First-principles data

[HSE06] Cu2O (copper oxide) [No. 224], magnesium-for-copper substitution (MgCu) (remark: the host may rearrange around Mg_Cu(-1); shallow levels aren't counted): lowest stable charge state = -1 e
[r2SCAN+U] perovskite ScCrO3 (121) surface, terminated by O over 2 O, O, O, Sc and Sc: out-of-plane displacement of outer oxygen atoms (positive away from the slab centre) = -0.08 Å
[r²SCAN] intermetallic TbV4Fe8 (100) surface [No. 139], terminated by V over Fe and, on the other side, terminated by TbV2Fe2 over V: average surface energy of the two slab faces = 2.31 J m-2, directionally averaged mean tensile surface stress f = 0.1 N/m
[r2SCAN+rVV10 with HSE06 band edges] GeAsSe [No. 12], phosphorus-for-selenium substitution (PSe): zero-phonon line (ZPL) for hole capture at q = -1 = 0.84 eV, Franck–Condon shift for hole capture at charge -1 = 0.14 eV, average phonon energy for hole capture in charge state -1 = 21 meV, Huang–Rhys factor (lower bound) for hole capture in the -1 charge state = 6.7, ΔE_b (classical, nonradiative hole capture, q = -1) = 0.86 eV, emission peak energy for radiative hole capture in charge state -1 = 0.70 eV
[r2SCAN+rVV10] NbSiTe [No. 129]: minimum Si–Si interatomic distance = 2.50 Å, distance between the nearest niobium and silicon atoms = 2.64 Å, distance between the nearest niobium and tellurium atoms = 2.88 Å
[HSE06] β-Al2TiO5 (010) surface, terminated by 2 O over 2 Al, from the bulk band edges: electron affinity = 4.33 eV
[r2SCAN+rVV10 with HSE06 band edges] PtOF2 [No. 29], native platinum interstitial (Pt_i) (remark: further charges may be stable): number of unpaired electrons per defect of charge +3 = 1, number of unpaired electrons per defect of charge +2 = 0.00
[r2SCAN with HSE06 band edges] ordered In0.75Al0.25P [No. 215], native phosphorus interstitial (P_i), defect formation energy minimized over growth conditions: formation energy in the -1 charge state with the Fermi level at the valence band maximum = 4.41 eV
[r2SCAN+rVV10] Cd0.875Cr0.125Se [No. 186], statistically disordered mixed crystal: V/N = 27.8 Å^3/atom
[r2SCAN with HSE06 band edges] SrCa5S6 (strontium calcium sulfide) [No. 12], strontium vacancy defect (VSr): (+2/-1) charge transition level above the VBM = 0.63 eV, (+2/-1) charge transition level below the CBM = 2.79 eV, (-1/-2) charge transition level above the VBM = 0.93 eV, (-1/-2) charge transition level below the CBM = 2.49 eV
[r²SCAN] Al3.5Co0.5C3 [No. 166], statistically disordered mixed crystal: heat of mixing = 86.1 meV/atom, regular solution parameter Ω = 1.378 eV per shared site, net spin magnetic moment per atom = 0.11 μ_B/atom, volumetric mass density = 3.35 g/cm³, volume in excess of the Vegard's law prediction = 1.7 %
[r2SCAN+rVV10] Nb0.25W0.75S2 [No. 160], statistically disordered mixed crystal: heat of mixing = 2.2 meV/atom, regular solution parameter Ω = 0.036 eV per shared site, net spin magnetic moment per atom = 0.00 μ_B/atom, volumetric mass density = 6.82 g/cm³, volume in excess of the Vegard's law prediction = -1.2 %